{"compound": "LaAgTiO4", "space_group": "P4/nmm", "method": "r2SCAN", "electrons per atom (filled shells, Ag 4d)": 9.9, "band centre from the valence band top (filled shells, Ag 4d) [eV]": -1.66, "electrons per atom (filled shells, La 5d)": 1.1, "band centre from the valence band top (filled shells, La 5d) [eV]": -2.24, "electrons per atom (filled shells, La 4f)": 0.2, "band centre from the valence band top (filled shells, La 4f) [eV]": -1.37}
{"compound": "monoclinic CuCrRuO₆", "space_group": "Cc", "method": "r2SCAN+U", "electrons per atom (filled shells, Cu 3d)": 9.2, "band centre from the valence band top (filled shells, Cu 3d) [eV]": -3.89, "electrons per atom (filled shells, Cr 3d)": 3.9, "band centre from the valence band top (filled shells, Cr 3d) [eV]": -3.50, "electrons per atom (filled shells, Ru 4d)": 5.5, "band centre from the valence band top (filled shells, Ru 4d) [eV]": -4.78}
{"compound": "tetragonal CoNiZn₂", "space_group": "I4/mmm", "method": "r2SCAN", "electrons per atom (filled shells, Co 3d)": 7.9, "band centre from the Fermi level (filled shells, Co 3d) [eV]": -2.62, "electrons per atom (filled shells, Ni 3d)": 9.1, "band centre from the Fermi level (filled shells, Ni 3d) [eV]": -1.85, "electrons per atom (filled shells, Zn 3d)": 10, "band centre from the Fermi level (filled shells, Zn 3d) [eV]": -7.59}
{"compound": "RbTl(SeO4)2", "space_group": "R-3", "method": "r2SCAN", "electrons per atom (filled shells, Rb 4p)": 6.0, "band centre from the valence band top (filled shells, Rb 4p) [eV]": -7.64, "electrons per atom (filled shells, Tl 6s)": 0.7, "band centre from the valence band top (filled shells, Tl 6s) [eV]": -5.56, "electrons per atom (filled shells, Tl 6p)": 0.7, "band centre from the valence band top (filled shells, Tl 6p) [eV]": -4.08}
{"compound": "cubic NbMoCr₄", "space_group": "F4̄3m", "method": "r2SCAN", "electrons per atom (filled shells, Nb 4d)": 4.2, "band centre from the Fermi level (filled shells, Nb 4d) [eV]": -2.48, "electrons per atom (filled shells, Mo 4d)": 5.2, "band centre from the Fermi level (filled shells, Mo 4d) [eV]": -2.54, "electrons per atom (filled shells, Cr 3d)": 5.1, "band centre from the Fermi level (filled shells, Cr 3d) [eV]": -2.19}
{"compound": "monoclinic ReH₂Br₆", "space_group": "P2₁/c", "method": "r2SCAN+rVV10", "electrons per atom (filled shells, Re 5d)": 5.2, "band centre from the valence band top (filled shells, Re 5d) [eV]": -2.86, "electrons per atom (filled shells, H 1s)": 0.6, "band centre from the valence band top (filled shells, H 1s) [eV]": -6.25, "electrons per atom (filled shells, Br 4p)": 5.2, "band centre from the valence band top (filled shells, Br 4p) [eV]": -2.64}
{"compound": "La3Al4Si2", "space_group": "C2/m", "method": "r2SCAN", "electrons per atom (filled shells, La 5d)": 2.2, "band centre from the Fermi level (filled shells, La 5d) [eV]": -1.79, "electrons per atom (filled shells, La 4f)": 0.1, "band centre from the Fermi level (filled shells, La 4f) [eV]": -1.71, "electrons per atom (filled shells, Al 3p)": 2.2, "band centre from the Fermi level (filled shells, Al 3p) [eV]": -2.57}
{"compound": "Zr2CuAs3", "space_group": "P-4m2", "method": "r2SCAN", "electrons per atom (filled shells, As 4p)": 3.7, "band centre from the Fermi level (filled shells, As 4p) [eV]": -2.92}
{"compound": "cubic ScNiRuZn", "space_group": "F4̄3m", "method": "r2SCAN", "electrons per atom (filled shells, Sc 3d)": 2.0, "band centre from the Fermi level (filled shells, Sc 3d) [eV]": -2.17, "electrons per atom (filled shells, Ni 3d)": 8.9, "band centre from the Fermi level (filled shells, Ni 3d) [eV]": -1.67, "electrons per atom (filled shells, Ru 4d)": 7.8, "band centre from the Fermi level (filled shells, Ru 4d) [eV]": -1.63}
{"compound": "monoclinic Sc₅Ag", "space_group": "Cm", "method": "r2SCAN", "electrons per atom (filled shells, Sc 3d)": 1.9, "band centre from the Fermi level (filled shells, Sc 3d) [eV]": -0.96, "electrons per atom (filled shells, Ag 4d)": 9.7, "band centre from the Fermi level (filled shells, Ag 4d) [eV]": -5.24}
{"compound": "Sc4NTe3", "space_group": "Cmmm", "method": "r2SCAN", "electrons per atom (filled shells, Te 5p)": 4.6, "band centre from the Fermi level (filled shells, Te 5p) [eV]": -3.89}
{"compound": "cubic Y₂RuZn", "space_group": "Fm3̄m", "method": "r2SCAN", "electrons per atom (filled shells, Y 4d)": 2.3, "band centre from the Fermi level (filled shells, Y 4d) [eV]": -1.87, "electrons per atom (filled shells, Ru 4d)": 7.6, "band centre from the Fermi level (filled shells, Ru 4d) [eV]": -1.70, "electrons per atom (filled shells, Zn 3d)": 9.9, "band centre from the Fermi level (filled shells, Zn 3d) [eV]": -7.40}
{"compound": "orthorhombic La₃Pd₅Ge", "space_group": "Imma", "method": "r2SCAN", "electrons per atom (filled shells, La 5d)": 2.0, "band centre from the Fermi level (filled shells, La 5d) [eV]": -2.40, "electrons per atom (filled shells, La 4f)": 0.2, "band centre from the Fermi level (filled shells, La 4f) [eV]": -2.25, "electrons per atom (filled shells, Pd 4d)": 9.3, "band centre from the Fermi level (filled shells, Pd 4d) [eV]": -3.11}
{"compound": "orthorhombic Rb₂WSe₄", "space_group": "Pnma", "method": "r2SCAN+rVV10", "electrons per atom (filled shells, Rb 4p)": 6.0, "band centre from the valence band top (filled shells, Rb 4p) [eV]": -10.44, "electrons per atom (filled shells, W 5d)": 4.7, "electrons per atom (filled shells, Se 4p)": 4.6, "band centre from the valence band top (filled shells, Se 4p) [eV]": -1.92}
{"compound": "monoclinic BiTeO₄F", "space_group": "C2/m", "method": "r2SCAN", "electrons per atom (filled shells, Bi 6s)": 1.8, "band centre from the valence band top (filled shells, Bi 6s) [eV]": -7.40, "electrons per atom (filled shells, Bi 6p)": 1.1, "band centre from the valence band top (filled shells, Bi 6p) [eV]": -4.13, "electrons per atom (filled shells, Te 5s)": 0.7, "band centre from the valence band top (filled shells, Te 5s) [eV]": -8.73}
{"compound": "orthorhombic La₃MgO", "space_group": "Imm2", "method": "r2SCAN+rVV10", "electrons per atom (filled shells, La 5d)": 2.2, "band centre from the Fermi level (filled shells, La 5d) [eV]": -1.32, "electrons per atom (filled shells, La 4f)": 0.1, "band centre from the Fermi level (filled shells, La 4f) [eV]": -1.97, "electrons per atom (filled shells, O 2p)": 4.6, "band centre from the Fermi level (filled shells, O 2p) [eV]": -5.13}